First-principles data

tetragonal CuAl$_{2}$ (I4/mcm), Zr randomly substituted for Al, c = 2.9/100 per lattice site, or 4% relative to Al sites only by DFT-PBEsol (remark: many defects may have changed form on relaxing) => shortest Zr–Zr distance 3.62 angstrom, d$_{min}$(Zr–Cu) 2.65 angstrom, d$_{min}$(Zr–Al) 2.70 angstrom, shortest Cu–Cu distance 2.38 angstrom, d$_{min}$(Cu–Al) 2.36 angstrom, shortest Al–Al distance 2.56 angstrom